When dissociative electron ionisation of an isolated VO(NH2)3 molecule into V(NH2)3⁺, atomic oxygen and 2 outgoing electrons is calculated with r2SCAN-D4//ωB97X-D3(BJ) (remark: not checked against measurements), the reaction threshold energy from thermochemistry at 0 K is 13.42 eV.